Simulation summary

Formula; Symmetry; Method; Electronic DOS at the Fermi energy [per eV per atom]
V6MnIn; Pm-3; r²SCAN; 0.60
Sr3PdAu3; C2/m; r²SCAN; 0.37
ScZrW4; F-43m; r²SCAN; 0.61
La4Y3ScS8; R-3m; r²SCAN; 0.48
Sr2CaZnN; P4/mmm; r2SCAN+rVV10; 0.36
IrAuZn2; Cmmm; r²SCAN; 0.21
RhPtIn2; P4/mmm; r²SCAN; 0.37
FeCo6; R-3m; r²SCAN; 0.90
Sr3Pt7Ag2; R-3m; r²SCAN; 0.50
Y4Ni3Bi8; P-4m2; r2SCAN+rVV10; 0.49
Ba4Pt3Ge; Pmm2; r²SCAN; 0.41
B2 TaRu; Pm-3m; r²SCAN; 0.99
Ag2Au3S3; C2; r2SCAN+rVV10; 0.49
SrAu11Zn; C2/m; r²SCAN; 0.27
Cu5Au7; C2/m; r²SCAN; 0.27
Ca3Au2In; P4/mmm; r²SCAN; 0.53
FePd2; I4/mmm; r²SCAN; 0.49
Ti7In3; C2/m; r²SCAN; 0.62
Y2Au3Al4Sn; P-4m2; r²SCAN; 0.30
Ca2MgPd3Al4; P-4m2; r²SCAN; 0.50
Ca2LaSi6; P6/mmm; r²SCAN; 0.52
LuMn2Ge2; I4/mmm; r²SCAN; 0.62
BaPt5Ge2; Immm; r²SCAN; 0.33
Ti2Rh9Pd; P4/mmm; r²SCAN; 0.87
TiNi12Si3; P4/mmm; r²SCAN; 0.46
MgPd2Cu; Fm-3m; r²SCAN; 0.17
La5Co2Zn; I4/mcm; r²SCAN; 0.83
Fe4NiIr; P21/m; r²SCAN; 0.67
Ag5Au2Ge; Pbam; r²SCAN; 0.31
V4AuSiC2; P-6m2; r²SCAN; 0.60
ordered YPt2Ga0.5Al0.5; P-3m1; r²SCAN; 0.48
CrNi3Rh4; Pmma; r²SCAN; 1.18